Computed values

* alpha-quartz silica (space group P3₂21), aluminum at an interstitial site, using elemental reference phases for the atomic chemical potentials: HSE (remark: a lower state may be missing; not checked against measurements) formation energy (EF = Eg/2) 2.48 eV, lowest-formation-energy charge state at midgap 1 e, charge-state +3 formation energy (EF at the VB maximum) -8.05 eV, charge-state +1 formation energy (EF at the VB maximum) -1.43 eV, charge-state -1 formation energy (EF at the VB maximum) 10.24 eV
* tetragonal (P42/nmc) HfO2 with Ti on 12.5% of the cation sites, clamped to the polar phase's (111) plane at -2% biaxial strain, in its own lowest orientation, one quasi-random Hf28Ti4O64 cell: r2SCAN+rVV10 (remark: the tetragonal cell is distorted, and is tetragonal only on average; the atoms moved further after the cell was relaxed, which leaves some stress) density (ρ) 9.857 g/cc, effective polar phonon frequency ω_eff 233 1/cm
* polar tetragonal (P4mm) BaTiO₃(001) slab between the (001) faces of two short-circuited palladium electrodes, 17 cation planes thick, ending in TiO2, fcc Pd strained to fit the film, abrupt single-domain model: LDA on r2SCAN+rVV10 geometries (remark: the same calculation in HSE06 missed its lab check; carriers spilled into the film in r2SCAN+rVV10, so barriers and fields reflect a pinned band edge, not the interface) conduction-band offset from the electrode Fermi level (P away from the interface) 0.27 eV, φBn at the interface where P points from the film into the electrode -0.26 eV, p-type Schottky barrier with polarisation pointing away from the interface 1.49 eV, EF − EV at the interface that the polarisation points towards 2.02 eV
* the second transition state in the aqueous cleavage of the Si-Ge bond of Si(GeH3)(OH)2-GeH3 (a cluster model of SiGe) by HF with H3O⁺, 3 further explicit waters, etchant at 1 mol/L, its parts already together, associative path; at this point: Si-Ge breaks: ωB97M-V/SMD//B3LYP-D4 Si(central)–Ge(leaving) Wiberg index 0.17, IAO charge on the central Si atom 1.53 e, net atomic charge of the leaving Ge from IAO population analysis -0.37 e